First-principles data

With HSE06, we obtain for TaAu2 (I4/mmm) (remark: doubtful: it includes the strain energy of another functional's geometry) an energy of formation of 0.1 eV per atom.
Calculations on Hf3N (R-3c) with vdW-DF3-opt2 yield an energy of formation of -1.0 eV per atom.